compound	space group	system	functional	remark	result
monoclinic HfO2	P21/c	Os on Hf's site, charge +1, spin 3/2, about C1 symmetry, nucleus: O with 1 Os at 1.95 Å and 2 Hf at 2.19 to 2.22 Å, 1.95 Å from the atom with the most spin	r²SCAN on HSE06 geometries	in a test radical the isotropic part was over 25% off the all-electron value	a_iso(¹⁷O) -7.64 MHz; axial component of the ¹⁷O hyperfine tensor, (A∥ − A_iso)/2 -4.84 MHz
wurtzite GaN	P63mc	S on N's site next to interstitial F, charge 0, Cs symmetry, local vibrational mode: the 4th highest of 7, in a phonon gap	r2SCAN	-	angle of the mode eigenvector to the crystallographic c axis at the defect's fluorine atom 88 °
rutile SnO2	P42/mnm	vacancy of Sn, net spin 1 μB at charge -1 and 2 μB at charge -2, in a metastable form at charge -1	r2SCAN	may be a broken-symmetry spin state; one charge is never the lowest (negative U)	ΔQ in the one-dimensional configuration coordinate diagram (-1/-2) 1.00 amu^½ Å; largest single-atom relaxation between charge states -1 and -2 0.05 Å
monoclinic ZrO2	P21/c	C on O's site next to Cl on O's site, charge 0, spin 1/2, on the O site with 4 Zr at a mean 2.21 Å and the O site with 3 Zr at a mean 2.09 Å, about C1 symmetry, nucleus: Zr with 6 O at 2.03 to 2.22 Å and 1 Cl at 2.44 Å, 4.71 Å from the atom with the most spin	r²SCAN on HSE06 geometries	this charge is never the stable one	site spin magnetisation (Voronoi-cell integration) 0.013 electrons
(101) surface of α-cristobalite SiO2 with 4.9 Q³ silanols/nm²	-	those unreacted O-H bonds that were held in place (5 per cell) around the step O-SiMe3* + InMe3 → O-InMe2* + SiMe4 (earlier: SiMe3(NMe2) binds at O-H and loses NMe2 as HNMe2), 1.6 nm² cell	finite-field PBEsol	not checked against measurements; another conformer than in r2SCAN+rVV10; the product may have lower forms; each bond is taken as a local mode	post-reaction IR intensity summed over their stretching modes, with the field perpendicular to the surface 27 km/mol
(0001)-oriented α-Al2O3 with a hydroxylated surface (15.3 bridging OH sites/nm²)	-	band of the C-C stretch of CH bonded to two C and Hf (mixed with the bend of CH bonded to two C and Hf; C-C stretch of CH3 bonded to C; the 4th highest in wavenumber of 4 such; one mode per cell) at the reacting site after the step O-H* + Hf(MeCp)2Me(OMe) → O-Hf(MeCp)2(OMe)* + CH4, 1.4 nm² cell	rev-vdW-DF2	such values missed their lab check in r2SCAN+rVV10; the product may have lower forms	harmonic normal-mode frequency 1247 cm-1
N vacancy near the pseudomorphic Al0.5Ga0.5N/GaN(0001) interface	-	0.9 Å into the GaN from interface 2, the N face, (000-1), of GaN against Al0.5Ga0.5N, at a site bonded to 1 Al + 3 Ga	HSE06	one site in one model; a metastable level; this method missed its lab check; includes rebonding	trap energy ET − Ev in GaN band-edge reference, vertical transition +3 → +2 1.63 eV; lattice relaxation energy following the vertical +3 → +2 transition 0.99 eV; trap energy ET − Ev in GaN band-edge reference, vertical transition +2 → +3 -0.33 eV; lattice relaxation energy following the vertical +2 → +3 transition 0.97 eV; ΔQ = (Σ mi ΔR_i²)^½ between charge states +3 and +2 3.9 amu^½ Å
non-crystalline In–Ga–Zn oxide with [In]:[Ga]:[Zn] = 2:1:1	-	O atom (bonded to 4 In at 2.14 to 2.58 Å), defect-free, quenched sample 8	r²SCAN with semicore states	such values missed their lab check; a learned potential made the glass	NQCC C_Q for ¹⁷O 2.04 MHz
bare Ru(0001)	-	gain peak (mostly the symmetric C-H stretch of CH3 bonded to C) in the infrared difference spectrum (after less before, reacting groups only, field normal to the surface, 20 cm-1 line width) of the step ZnEt2 → ZnEt* + Et*, 1.0 nm² cell	r²SCAN+rVV10	not checked against measurements; the product may have lower forms	IR band strength gained per cell, quoted for a single line with the same peak height 11 km/mol
amorphous Ti60Si15O25	-	melt-quenched, atoms at rest	LDA + Kubo-Greenwood on PBEsol geometries	the same calculation in r2SCAN missed its lab check on glasses; a learned potential made the glass	electrical resistivity in the T → 0 limit 230 μΩ-cm
Ru2Al3	I4/mmm	Ga on Al's site, the lowest of the inequivalent sites, rich limits set by the pure elements or spontaneous vacancies, ignoring other compounds	PBEsol on r²SCAN geometries	not checked against measurements	Ga impurity formation energy in the Ru-rich limit, referenced to bulk Ga -0.64 eV; Ga impurity formation energy in the Al-rich limit, referenced to bulk Ga 0.48 eV
transition state of the gas-phase protolysis NbH3Cp2 + HI → NbH3CpI + CpH	-	singlet path, step 2 of 2	ωB97X-D3(BJ)	-	magnitude of the imaginary wavenumber 196 cm-1; sum of Hirshfeld charges on the atoms of the first reactant 0.51 e